{"formula": "TiN(111), with a full layer of NH in the places of the next N", "case": "surface N atom (bonded to 3 Ti, and to Zr of the adsorbate; level with the adsorbate-free surface's top heavy atom) beside the adsorbed product of the step N-H* + ZrCl4 → N-ZrCl3* + HCl, coverage 1.08 per nm²", "xc": "r2SCAN+rVV10", "remark": "an idealized termination; the product may have lower forms", "d_min(N–Ti) [Å]": 1.98, "maximum bond distance r_max(N–Ti) [Å]": 2.03, "length of the N-Zr bond to the adsorbed species [Å]": 2.11}